DFT results

the midpoint of the slip by 1/3[1-100] on (0001) in a random hcp Ru0.917Ti0.083 alloy (without segregation) was studied in PBEsol on r²SCAN geometries (remark: not checked against measurements), where its generalized stacking fault energy (GSFE) equals 855 mJ/m².
A Se(O) center in InGaZnO4 (indium gallium zinc oxide) (space group P2/m, No. 10) (Ga and Zn ordered in rows, charge +1, spin 1/2, on the O site with 2 Ga and 2 Zn at a mean 2.03 Å, about Cs symmetry, nucleus: Zn with 4 O at 1.90 to 2.03 Å and 1 Se at 2.51 Å, 2.51 Å from the atom with the most spin) was studied in HSE06 hybrid DFT (remark: this charge is never the stable one; the isotropic part lacks core polarization), where its principal component of A(⁶⁷Zn) with the smallest absolute value equals -13.2 MHz, its intermediate-magnitude principal value of the ⁶⁷Zn hyperfine tensor equals -28.5 MHz and its largest-magnitude principal value of the ⁶⁷Zn hyperfine tensor equals -29.9 MHz.
The etch step (*O)3Si(CH3) + HF(g) → (*O)3SiF + CH4(g) (HF replacing CH3) on amorphous SiO2 with 4.1 Si-CH3 per nm² (site with one Si atom initially bonded to three O (1.62, 1.64, 1.67 Å) and one C (1.85 Å), 1.45 nm² surface cell) was studied in r²SCAN+rVV10 (remark: not checked against measurements; may include the release of crowding strain; one patch of a glass that a learned potential made; one site of one small amorphous model), where its ΔE_rxn (separated reactants → separated products) equals -1.73 eV, its reaction energy to the adsorbed products, referenced to the separated reactants, excluding desorption equals -1.92 eV and its E_des of the gaseous product equals 0.19 eV.
polar o-ZrO2 with 6.25% of the cations replaced by Sr and 3.12% of the O sites left vacant as compensation (0 GPa, Zr30Sr2O62 quasirandom supercell, single configuration) was studied in DFT (PBEsol) (remark: not checked against measurements), where its lattice constant a equals 5.279 Å, its cell length b equals 5.056 Å and its c equals 5.122 Å.
the reaction Mo(N(CH3)2)4(NH)* → Mo(N(CH3)2)4* + NH* on Mo/N-terminated β-Mo2N(001) was studied in RPBE//rev-vdW-DF2, where its ETS − EIS, with the adsorbed reactant as initial state equals 1.27 eV.
Within transition-state theory on optB88-vdW//r²SCAN+rVV10, the reaction Ru(tmm)(CO)3 → Ru(tmm)(CO)2* + CO* (Ru(tmm)(CO)3 = tricarbonyl(trimethylenemethane)ruthenium) at a full inhibitor layer of 1-hexyne (bound by BuCCH → C6H9* + ½ H2; 6.1 per nm²), less one molecule per cell, on bare Cu(111) (1.48 nm² cell, gas at 10 Pa) (remark: not checked against measurements; from a constrained structure, not a true saddle; the inhibitors move aside, over an unknown barrier; the top may be a constrained point on the way into the layer; with estimated vibrations) is found to have an Arrhenius activation energy of the surface reaction starting from the adsorbed state at 250 °C of 2.15 eV, a log10(k/s⁻¹) from the adsorbed state at 250 °C of -8.7, a decadic logarithm of the reverse reaction rate constant, k in s⁻¹, at 250 °C of -0.5 and a lg(rf / s⁻¹) per site, reverse reaction excluded, T = 250 °C of -16.9.
gaseous SnMe3Cl⁺ (doublet, cation of: chlorotrimethyltin) was studied in ωB97X-D3(BJ), where its center-to-ligand d_min(Sn–C) equals 2.096 Å, its longest Sn–C distance from the central atom to a ligand equals 2.494 Å, its Sn–Cl separation equals 2.273 Å, its smallest angle subtended at tin by two bonded carbon atoms equals 98 degrees, its maximum C–Sn–C valence angle equals 132 degrees and its smallest C–Sn–Cl bond angle equals 94 degrees.
H added to a threefold-coordinated Si atom (bonded to three C) near the 4H-SiC(1-100)–SiO2 interface (0.4 Å into the 4H-SiC from interface 2) was studied in HSE06 hybrid DFT (remark: one site in one model; a nearby site is lower; a lower state of another sort isn't counted; a lower structure may be missing; this method missed its lab check), where its binding energy of H relative to a free H atom (positive if bound), charge state 0 before and after binding equals 3.77 eV.